| Crystal | Symmetry | Case | Theory | Heat of formation [eV atom⁻¹] |
|---|---|---|---|---|
| orthorhombic Mo6Co5Si7 | Cmcm, #63 | - | r²SCAN | -0.4 |
| Cr2OsC | R-3m | no spin | r²SCAN | 0.1 |
| Co3Si5 | Cmcm | - | r²SCAN | -0.4 |
| orthorhombic ordered CaSn0.5Si0.5Te3 | Pnma, #62 | - | r²SCAN | -0.7 |
| monoclinic CoNi2Ge2 | C2/m, #12 | - | r²SCAN | -0.2 |
| tetragonal LaFe4Si2 | I4/mcm, #140 | - | r²SCAN | -0.3 |
| Ba6ScTaTc4O18 | P63mc | - | r²SCAN | -2.8 |
| triclinic BaAg2Te2O8 | P1, #1 | - | r²SCAN | -1.2 |
| Ba3Sn4Ge2 | C2/m | - | r²SCAN | -0.6 |
| Cu2HfO5 | P1 | - | r²SCAN | -1.7 |
| Cr2SiOSe4 | C2/m | - | r2SCAN+rVV10 | -1.1 |
| triclinic BaFe2GeSe6 | P1, #1 | - | r²SCAN | -0.8 |